Crystal	Symmetry	System	Theory	Remark	Result
carbon	Fd3̄m	substitutional Sn, zero net charge	HSE06 (partly with r2SCAN force constants) + T-matrix and Boltzmann transport	the same calculation in r2SCAN missed its lab check; from a small supercell, whose images affect the defect strongly	lattice thermal conductivity at 300 K (1e17 defects/cm³) 2570 W/(m K); lattice thermal conductivity at 300 K (1e18 defects/cm³) 2360 W/(m K); lattice thermal conductivity at 300 K (1e19 defects/cm³) 1570 W/(m K); lattice thermal conductivity at 300 K (1e20 defects/cm³) 502 W/(m K)
zinc-blende GaP	F-43m	Zn on Ga's site, charge -1, no free-carrier scattering, 1e20 defects/cm³	HSE06 (partly with r2SCAN force constants) + T-matrix and Boltzmann transport	the same calculation in r2SCAN missed its lab check on dopants that give free carriers	lattice thermal conductivity at 300 K (with only the defect's mass change) 113 W/(m K)
4H-carborundum	-	Li at the C position, 4H phase, Li displaced from the quasi-cubic C site into an interstitial-vacancy-like geometry, -1 charge state, 1×10²⁰ defects per cm³, without phonon-electron scattering, isotropic average	PBEsol (partly with r2SCAN force constants) + T-matrix and Boltzmann transport	the same calculation in r2SCAN missed its lab check on dopants that give free carriers; from a small supercell, whose images affect the defect strongly	lattice thermal conductivity at 300 K (with only the defect's mass change) 420 W/(m K)
indium monoarsenide	-	Sn at the As position, charge -1, defect conc. 1E20 cm-3, w/o free-carrier scattering	HSE06 (partly with r2SCAN force constants) + T-matrix and Boltzmann transport	the same calculation in r2SCAN missed its lab check on dopants that give free carriers	lattice thermal conductivity at 300 K (with only the defect's mass change) 24.8 W/(m K)
alpha-Ga2O3	R-3c	Ta on Ga's site, charge +2, no free-carrier scattering, 1e20 defects/cm³, averaged over directions	r2SCAN + T-matrix and Boltzmann transport	this method missed its lab check on dopants that give free carriers; the defect's scattering is probably a little low	lattice thermal conductivity at 300 K (with only the defect's force-constant change) 14.8 W/(m K)
aluminium nitride	-	Sn at the Al position, q = +1, defect density 1×10²⁰ cm⁻³, without phonon-carrier scattering, orientational average	PBEsol (partly with r2SCAN force constants) + T-matrix and Boltzmann transport	the same calculation in r2SCAN missed its lab check on dopants that give free carriers; the defect's scattering is probably a little low	lattice thermal conductivity at 300 K (free paths limited by boundaries to 20 nm) 28.5 W/(m K); lattice thermal conductivity at 300 K (free paths limited by boundaries to 100 nm) 57.9 W/(m K); lattice thermal conductivity at 300 K (free paths limited by boundaries to 1000 nm) 87.9 W/(m K)
magnesium monoxide	-	La at the Mg position, charge +1, defect conc. 1E20 cm-3, w/o free-carrier scattering	HSE06 (partly with r2SCAN force constants) + T-matrix and Boltzmann transport	the same calculation in r2SCAN missed its lab check on dopants that give free carriers; the defect's scattering is probably a little low	lattice thermal conductivity at 300 K (free paths limited by boundaries to 20 nm) 14.9 W/(m K); lattice thermal conductivity at 300 K (free paths limited by boundaries to 100 nm) 21.6 W/(m K); lattice thermal conductivity at 300 K (free paths limited by boundaries to 1000 nm) 27.7 W/(m K)
monoclinic HfO2	P21/c	P on O's site, threefold O site, charge +5, P relaxed off the site, like an interstitial beside a vacancy, no free-carrier scattering, 1e20 defects/cm³, axes a < b < c	HSE06 (partly with r2SCAN force constants) + T-matrix and Boltzmann transport	the same calculation in r2SCAN missed its lab check on dopants that give free carriers; the defect's scattering is probably a little low; the host's anharmonic force constants fit less well than usual	lattice thermal conductivity at 300 K (along a) 9.08 W/(m K); lattice thermal conductivity at 300 K (along b) 9.44 W/(m K); lattice thermal conductivity at 300 K (perpendicular to a and b) 7.99 W/(m K)